Compound, System, Functional, Remark, Initial-state O 1s binding-energy shift (relative to its element's mean in the defect-free film) [eV], Initial-state O 1s binding-energy shift (relative to the same atom without the defect) [eV]
amorphous InGaZnO4 (cooled at 3 K/ps), "O atom (bonded to 2 In and 1 Zn; to 2 In and 2 Zn without the defect; 3.19 Å from the defect) at an O vacancy (charge +2; the missing O was bonded to 1 In, 1 Ga and 1 Zn; nearest metals Ga at 2.2 Å, In at 2.3 Å, Zn at 2.3 Å, Zn at 2.7 Å and Zn at 3.2 Å)", r2SCAN, "not checked against measurements; a learned potential made the glass; without the cell's charged background, about 0.2 eV higher per unit of positive charge; with the core hole its sign may differ", -0.43, -0.26